According to PET-OMat-S (machine-learned potential), tetragonal Zn2AuEuGe (I4mm, no. 107) has a single-crystal elastic constant C44 of 30.38 GPa, a Poisson's ratio (Voigt–Reuss–Hill average) of 0.328, a vL (polycrystal) of 3.334 km s⁻¹, a vt (polycrystal) of 1.688 km s⁻¹ and a Debye characteristic temperature from elastic data of 206.1 K. At the EAM (force field) level, rhombohedral Cu5PtCo (R3m, no. 160) shows a single-crystal elastic constant C44 of 40.01 GPa, a Poisson's ratio (Voigt–Reuss–Hill average) of 0.350, a vL (polycrystal) of 4.194 km s⁻¹, a vt (polycrystal) of 2.013 km s⁻¹ and a Debye characteristic temperature from elastic data of 294.1 K.